Computed values

| compound | space group | system | theory | remark | result |
|---|---|---|---|---|---|
| clean Si(111)-2×2 with adatoms | - | band of the Si-H stretch of SiH bonded to three Si (one mode per cell) at the reacting site after the step GeH4(g) → GeH3* + H* (at an adatom and the nearest rest atom (bare Si and bare Si)), cell covering 1.5 square nanometres | r2SCAN+rVV10 | the product may have lower forms | harm. freq. 2149 cm-1; anharmonicity-corrected wavenumber (Morse model) 2069 cm-1; harmonic frequency with H replaced by D 1545 cm-1 |
| hydroxylated alpha-Al₂O₃ (0001) carrying 15.3 × 10¹⁴ bridging OH/cm² | - | gain peak (mostly the O-H stretch of OH bonded to two Al; the lower in wavenumber of 2 such) in the infrared difference spectrum (after less before, reacting groups only, field normal to the surface, 20 cm-1 line width) of the step O-H* + O-HfCl3* → (O)2HfCl2* + HCl (earlier: HfCl4 binds at O-H and loses Cl as HCl), cell covering 1.4 square nanometres | r2SCAN+rVV10 | such values missed their lab check in r2SCAN+rVV10; the product may have lower forms | harm. freq. 3775 cm-1 |
| 4H-SiC | - | interstitial N paired with interstitial O, 4H polytype, charge -1, Cs symmetry, local vibrational mode: the highest of 5, mainly a stretch of C-N | RPBE at r2SCAN's lattice | - | harm. freq. 1249 cm-1 |
| a-SiO₂ with 4.1 surface OH sites per nm² | - | band of the torsion of OH bonded to Si (the higher in wavenumber of 2 such; one mode per cell) at the reacting site after the step O-H* + HfCl4 → O-HfCl3* + HCl, cell covering 1.5 square nanometres | DFT (PBEsol) | such values missed their lab check in r2SCAN+rVV10; one small patch, and a learned potential made the glass; the product may have lower forms; less sure, as it couples to atoms that were held | harm. freq. 640 cm-1 |
| Ge(110) surface with all other sites capped by H | - | gain peak (mostly the As-H stretch of AsH2 bonded to Ge) in the infrared difference spectrum (after less before, reacting groups only, field normal to the surface, 20 cm-1 line width) of the step AsH3(g) → AsH2* + H* (at two bonded surface atoms (bare Ge and bare Ge)), cell covering 1.4 square nanometres | r2SCAN+rVV10 | the product may have lower forms | harm. freq. 2193 cm-1 |
| hydroxylated monoclinic HfO2(-111), with 2.3 terminal OH and 2.3 bridging OH per nm² | - | band of the O-H stretch of OH bonded to Hf (3 modes per cell), 1.3 nm² cell | DFT (PBEsol) | such values missed their lab check in r2SCAN+rVV10 | harmonic freq. (intensity-weighted avg.) 3703 cm-1 |
| β-Si3N4 | P63/m | Ti on Si's site next to interstitial H, charge -1, Cs symmetry, local vibrational mode: the 7th highest of 8, mostly of atoms other than the defect's H, in a phonon gap | r2SCAN meta-GGA | its lab check passed, but had no case like this | harm. freq. 785 cm-1 |